Simulation summary

Compound	Space group	System	Method	Remark	Result
InP	F-43m	Sb on In's site at the intrinsic stacking fault on (111), charge 0	r2SCAN (VASP)	-	Bader charge of Sb (on the site nearest the fault plane) 0.8 e; shortest Sb-P distance (on the site nearest the fault plane) 2.700 Å; displacement of Sb off its site (on the site nearest the fault plane) 0.03 Å; Bader charge of Sb (far from the fault) 0.8 e; shortest Sb-P distance (far from the fault) 2.696 Å; displacement of Sb off its site (far from the fault) 0.01 Å
Ag	Fm-3m	Sb on Ag's site at the intrinsic stacking fault on (111)	r2SCAN (VASP)	-	Bader charge of Sb (on the site nearest the fault plane) 0.0 e; shortest Sb-Ag distance (on the site nearest the fault plane) 2.950 Å; displacement of Sb off its site (on the site nearest the fault plane) 0.00 Å; Bader charge of Sb (far from the fault) 0.0 e; shortest Sb-Ag distance (far from the fault) 2.948 Å; displacement of Sb off its site (far from the fault) 0.00 Å
one excess Sb atom in methyl-terminated silicate glass (SiCOH) having 2 methyl groups per 3 Si atoms	-	charge 0, mean over cells' lowest sites	DFT (r2SCAN)	the glass is a bond-switching model	Bader charge of Sb 0.43 e; net spin moment 1 μB